Formula; Space group; Functional; Result
Rb3ScPu2Te6; C2/m; r2SCAN+rVV10; "b-axis hole mass m_h,b 0.32 mₑ; valence-band hole effective mass at an angle of 6° to a 0.92 mₑ; hole effective mass m_h* at 6° from the (001) normal 4.7 mₑ"
C5H12MnN2O9; P-1; r2SCAN+U+rVV10; "Bader partial charge averaged over N sites -0.79 e; Bader partial charge averaged over H sites 0.59 e; Bader partial charge averaged over Mn sites 1.61 e; Bader partial charge averaged over C sites 0.88 e; Bader partial charge averaged over O sites -1.28 e"
BaNiSe2; P4/nmm; r2SCAN; "Fermi-level DOS projected onto Ba 5d orbitals (per eV per Ba atom) 0.042; Fermi-level DOS projected onto Ni 3d orbitals (per eV per Ni atom) 0.49; Fermi-level DOS projected onto Se 4p orbitals (per eV per Se atom) 0.22"
SrIrAl11; C2/m; r2SCAN; "Ir 5d orbital occupancy per atom 8.2; normalized first moment of the occupied Ir 5d projected density of states about E_F -3.77 eV; Al 3p orbital occupancy per atom 2.2; normalized first moment of the occupied Al 3p projected density of states about E_F -4.25 eV"
MnPtAuZn; I-4m2; r2SCAN; "Mn 3d orbital occupancy per atom 5.5; normalized first moment of the occupied Mn 3d projected density of states about E_F -3.45 eV; Pt 5d orbital occupancy per atom 9.3; normalized first moment of the occupied Pt 5d projected density of states about E_F -3.49 eV; Au 5d orbital occupancy per atom 9.7; normalized first moment of the occupied Au 5d projected density of states about E_F -5.39 eV"
CdSnSbAs; Cc; r2SCAN+rVV10; normalized first moment of the occupied As 4p projected density of states about E_F -2.79 eV
ZrTiRh; Imma; r2SCAN; "elastic tensor component C11 232 GPa; elastic tensor component C12 72.7 GPa; elastic tensor component C13 140 GPa; elastic tensor component C22 332 GPa; elastic tensor component C23 110 GPa; elastic tensor component C33 261 GPa"
Hf2Ni2Ir; P4/mbm; r2SCAN; "interband imaginary permittivity ε″ at 0.5 eV 85; interband imaginary permittivity ε″ at 0.75 eV 36; interband imaginary permittivity ε″ at 1 eV 35; interband imaginary permittivity ε″ at 1.25 eV 33; interband imaginary permittivity ε″ at 1.5 eV 28; interband imaginary permittivity ε″ at 2 eV 15"
YAg3Sc2S6; C2/m; r2SCAN; B_0 45 GPa
Ti2RhPt; P4/mmm; r2SCAN; "wavelength at the reflectance minimum 460 nm; dip reflectivity R_dip 50 %"
LaCuAl5; P4/mmm; r2SCAN; "interband imaginary permittivity ε″ at 3 eV 16; interband imaginary permittivity ε″ at 5 eV 6.3"
Tl2SrZrSe4; P2/m; r2SCAN+SOC; "spin splitting ΔE_VB 0.00 meV; spin-splitting coefficient α_VB 0.00 eV Å; SOC-induced conduction-band spin splitting 0.00 meV; conduction-band spin-splitting constant α 0.00 eV Å"
Sc4Ag; I4/mmm; r2SCAN; Bader partial charge averaged over Ag sites -1.74 e
SrHg2; P6/mmm; r2SCAN; ΔE_f -0.56 eV per atom
C3H9Br3P2; P21/c; r2SCAN+rVV10; "B/G ratio 2.12; longitudinal sound velocity 2.75 km s⁻¹; v_t 1.48 km s⁻¹; mean acoustic wave velocity 1.65 km s⁻¹; Debye temperature T_D 206 K; κ_L,min 0.56 W/m·K"
Ho3Co11B4; P6/mmm; r2SCAN; volume per atom 11.7 Å3/atom
CaVF4; I41md; r2SCAN+U; "mean Bader atomic volume of calcium 11.7 Å^3; mean Bader atomic volume of vanadium 10.9 Å^3; mean Bader atomic volume of fluorine 15.5 Å^3"
Tc2Br3F3; P2/c; r2SCAN+rVV10; "d_NN(Tc–F) 1.91 angstrom; d_NN(Tc–Br) 2.40 angstrom"
RbAg2(CO3)2; P-1; r2SCAN; "ε′(633 nm) 2.2; Im(ε) at 633 nm 0.86"
MnCr2MoO8; Cmmm; r2SCAN+U; "interband imaginary permittivity ε″ at 3 eV 3.0; interband imaginary permittivity ε″ at 5 eV 6.5"
Na3Mn4F12; Im-3; r2SCAN+U; "intensity reflection coefficient at 450 nm 2 %; intensity reflection coefficient at 550 nm 1 %; intensity reflection coefficient at 633 nm 0.0 %; intensity reflection coefficient at 650 nm 0.0 %"
Na2Ag2ThSe4; C2/m; r2SCAN+rVV10; "energy above the convex hull 34 meV/atom; E_coh 4.04 eV per atom; volumetric mass density 6.04 g/cm3; formation enthalpy with spin-orbit coupling -1.180 eV per atom"
RuRh4; I4/m; r2SCAN; "plasma energy ħω_p 8.18 eV; Fermi-surface rms average of v_F 5.45 ×10⁵ m/s; resistivity–mean free path product (ρλ) 4.31 ×10⁻¹⁶ Ω m²; ω_p,min 8.05 eV; maximum plasma frequency 8.41 eV; product of resistivity and electron mean free path along the most favourable axis 4.15 ×10⁻¹⁶ Ω m²"
FrAuNpTe3; Cmcm; r2SCAN+rVV10; "Au 5d orbital occupancy per atom 9.7; occupied Au 5d band center relative to the valence band maximum -3.87 eV; Np 6d orbital occupancy per atom 2.4; Np 5f orbital occupancy per atom 4.1; occupied Np 5f band center relative to the valence band maximum -0.98 eV; Te 5s orbital occupancy per atom 1.7"